amorphous InGaZnO4 of low density (5.24 g/cm³), In atom (neighbours O at 2.08, 2.08, 2.17, 2.21, 2.22 and 2.48 Å; nearest metal Ga at 3.02 Å; 3.45 Å from the defect) at an O vacancy holding one H (charge 0; as H on metal; the missing O was bonded to 2 In and 1 Ga; nearest metals Ga at 2.0 Å, In at 2.3 Å, In at 2.9 Å, Ga at 3.0 Å and In at 3.5 Å) by HSE06 on r2SCAN geometries (remark: not checked against measurements; a learned potential made the glass; it may ionize in a larger cell; this method's Ga and In couplings were 30 to 70% too small in two measured radicals; the isotropic part lacks core polarization; this form is never the stable one in HSE06) -> ¹¹⁵In isotropic hyperfine coupling constant 200 MHz, smallest-magnitude eigenvalue of the In-115 hyperfine matrix 197 MHz, principal hyperfine parameter Aii of ¹¹⁵In (second largest in magnitude) 197 MHz, largest-magnitude principal value of the ¹¹⁵In hyperfine tensor 205 MHz
amorphous InGaZnO_x (In/Ga/Zn molar ratio 2/1/3), In atom (neighbours O at 2.09, 2.20, 2.24, 2.27 and 2.31 Å; nearest metal Zn at 2.96 Å; 1.83 Å from the defect) at an O vacancy with one H 2.1 Å away (charge 0; as H on metal; the missing O was bonded to 2 In, 1 Ga and 1 Zn; the metals nearest to the vacant site are In at 1.7 Å, In at 1.8 Å, Ga at 2.5 Å, Zn at 2.6 Å and Zn at 3.2 Å) by DFT-r2SCAN (remark: not checked against measurements; a learned potential made the glass; this method's Ga and In couplings were 30 to 70% too small in two measured radicals; the isotropic part lacks core polarization; this form is never the stable one in HSE06) -> ¹¹⁵In isotropic hyperfine coupling constant 1415 MHz, smallest-magnitude eigenvalue of the In-115 hyperfine matrix 1352 MHz, principal hyperfine parameter Aii of ¹¹⁵In (second largest in magnitude) 1357 MHz, largest-magnitude principal value of the ¹¹⁵In hyperfine tensor 1537 MHz